Simulation summary

compound & symmetry & method & result \\
\hline
IrVNbTi & F-43m & r²SCAN & density of states at the Fermi energy 0.61 per eV per atom \\
NpKO4 & P2_1/c & HSE06 & theoretical band gap 3.3 eV \\
Ag6ClF7 & R3 & r²SCAN & mean Bader charge on silver atoms 0.90 e; mean Bader charge on chlorine atoms -0.42 e; mean Bader charge on fluorine atoms -0.71 e \\
BaSrHgSb2 & Cmc21 & r2SCAN+rVV10 & band gap pressure coefficient 14.2 meV/GPa; theoretical slope of Eg versus the natural logarithm of volume -0.47 eV; theoretical derivative of the smallest direct gap with respect to ln V -0.47 eV; bulk modulus of elasticity 32.7 GPa \\
K2Zn(SeO4)2·6H2O & P21/c & r²SCAN & me* (6° from [100]) 0.59 m0; me* (6° from c*) 0.61 m0; electron effective mass me* along the b direction 0.62 m0 \\
Ir4TaCa2Si3 & P-4m2 & r²SCAN & electronic density of states N(EF) with SO coupling 0.52 per eV per atom; binding energy per atom relative to free atoms (SOC included) 6.01 eV per atom \\
NbCoTlSe3 & P2_1/m & r2SCAN shifted to the HSE06 gap & index of refraction along b at a wavelength of 589 nm 3.49; index of refraction for 589 nm light polarized perpendicular to the bc-plane 3.68; nc(589 nm) 4.35 \\
Th5Sb4As & R-3m & r2SCAN+rVV10 & imaginary dielectric function ε2 (interband only) at 0.5 eV 34; imaginary dielectric function ε2 (interband only) at 0.75 eV 11; imaginary dielectric function ε2 (interband only) at 1 eV 4.9; imaginary dielectric function ε2 (interband only) at 1.25 eV 4.1; imaginary dielectric function ε2 (interband only) at 1.5 eV 4.8; imaginary dielectric function ε2 (interband only) at 2 eV 4.7 \\
AuTi6As2 & P-62m & r²SCAN & unscreened Drude plasma energy 2.90 eV; minimum principal-axis bare plasma energy ħω_p,min 1.84 eV; ħω of the lowest plasmon 17.67 eV; plasmonic FOM (−Re ε/Im ε) at 633 nm 0.15; solar absorptance of an opaque sample 42 %; VLT (10 nm film) 24 % \\
Ca2Cu3Zn4Al & P-4m2 & r²SCAN & average Bader volume per Ca atom 14.0 Å3; average Bader volume per Cu atom 18.9 Å3; average Bader volume per Zn atom 19.6 Å3; average Bader volume per Al atom 13.8 Å3 \\
Fe2NiPt & I-4m2 & r²SCAN & electronic density of states N(EF) with SO coupling 0.73 per eV per atom; binding energy per atom relative to free atoms (SOC included) 4.92 eV per atom \\
Zn15Rh2Sr2 & R-3m & r²SCAN & worst-axis ρ0λ 21.0 ×10⁻¹⁶ Ω m² \\
Zn2Ni6Sc3 & Im-3m & r²SCAN & occupation n_3d per Sc atom 1.9; occupied Sc 3d band centre relative to EF -2.22 eV; occupation n_3d per Ni atom 8.9; occupied Ni 3d band centre relative to EF -2.06 eV; occupation n_3d per Zn atom 9.9; occupied Zn 3d band centre relative to EF -7.41 eV \\
Sn2Rh3Sc & P-3m1 & r²SCAN & reflectance at 450 nm 42 %; reflectance at 550 nm 44 %; reflectance at 633 nm 42 %; reflectance at 650 nm 42 % \\
V2GdK2RbO8 & P-3m1 & r²SCAN & bulk modulus K 49 GPa \\
GaMo2Ti3 & P4/mmm & r²SCAN & modulus of rigidity 38.1 GPa; Young modulus 106 GPa; ν 0.39; crystal density 7.10 g cm⁻³; bulk modulus of elasticity 157 GPa; universal elastic anisotropy (AU) 1.6 \\
Zr4VN4 & I4/m & r²SCAN & modulus of rigidity 132 GPa; Young modulus 324 GPa; ν 0.23; crystal density 6.84 g cm⁻³; bulk modulus of elasticity 198 GPa; universal elastic anisotropy (AU) 0.16 \\
MoCeN3 & Pnma & r²SCAN & imaginary dielectric function ε2 (interband only) at 0.5 eV 29; imaginary dielectric function ε2 (interband only) at 0.75 eV 23; imaginary dielectric function ε2 (interband only) at 1 eV 20; imaginary dielectric function ε2 (interband only) at 1.25 eV 14; imaginary dielectric function ε2 (interband only) at 1.5 eV 11; imaginary dielectric function ε2 (interband only) at 2 eV 16 \\
C13H32Br2N2O2 & P1 & r2SCAN+rVV10 & effective mass of electrons at an angle of 10° to [111] 0.73 m0; electron effective mass at 15° from the b axis 0.80 m0; effective mass of electrons at an angle of 22° to [11−1] 0.87 m0 \\
Bi2Cd & I4/mmm & r2SCAN+rVV10 & dip position in the reflection spectrum 430 nm; reflectance at the dip 49 % \\
SnAl4Y & F-43m & r²SCAN & zz component of the Y electric-field-gradient tensor in its principal axis system 0.00 ×10²¹ V/m²; zz component of the Al electric-field-gradient tensor in its principal axis system -0.07 ×10²¹ V/m²; (Vxx − Vyy)/Vzz at the Al site 0.00; absolute value of eQV_zz/h at the aluminum nucleus 0.257 MHz; highest pure quadrupole resonance frequency of aluminum 0.077 MHz; zz component of the Sn electric-field-gradient tensor in its principal axis system 0.00 ×10²¹ V/m² \\
RhV2Nb3 & Cmmm & r²SCAN & 4d-projected local density of states at the Fermi level per eV per niobium atom 0.43; 3d-projected local density of states at the Fermi level per eV per vanadium atom 0.82; 4d-projected local density of states at the Fermi level per eV per rhodium atom 0.35 \\
LuPtP & P-6m2 & r²SCAN & ħω_p 4.64 eV; root-mean-square Fermi velocity 6.81 ×10⁵ m/s; interconnect figure of merit ρλ 16.4 ×10⁻¹⁶ Ω m²; minimum plasma energy ħω_p 4.56 eV; max. plasma freq. 4.78 eV; ρλ product along the best axis 14.3 ×10⁻¹⁶ Ω m² \\
Ni11Sc3Ge4 & P6_3/mmc & r²SCAN & 11 component of the elastic stiffness tensor in Voigt notation 251 GPa; 12 component of the elastic stiffness tensor in Voigt notation 127 GPa; 13 component of the elastic stiffness tensor in Voigt notation 109 GPa; 33 component of the elastic stiffness tensor in Voigt notation 277 GPa; 44 component of the elastic stiffness tensor in Voigt notation 62.8 GPa \\